[r²SCAN+rVV10] benitoite-type TiBaGe₃O₉: mass density = 4.46 g/cm³, energy relative to the most stable decomposition products = 33 meV atom⁻¹, cohesive energy = 5.65 eV atom⁻¹
[r²SCAN] RhSr₂H₅ (P4/nmm, No. 129): magnetization M = 0.0 μB/atom
[HSE] ScCd₃CsS₅ (R3m, No. 160): calculated bandgap = 2.7 eV
[r²SCAN+rVV10] thorium oxysulfide (P4/nmm, No. 129): magnetization M = 0.0 μB/atom